{"formula": "low-density amorphous InGaZnO4 (5.53 g/cm³)", "case": "Zn atom (bonded to 4 O; 3.54 Å from the defect) at interstitial H (charge +1; as a hydroxyl; nearest metals Zn at 2.6 Å, In at 2.7 Å, In at 2.8 Å, Ga at 3.2 Å and Ga at 3.2 Å)", "xc": "LAK on r²SCAN geometries", "remark": "such values missed their lab check; a learned potential made the glass; includes a lasting rearrangement of the glass", "C_Q(⁶⁷Zn) [MHz]": 21.3}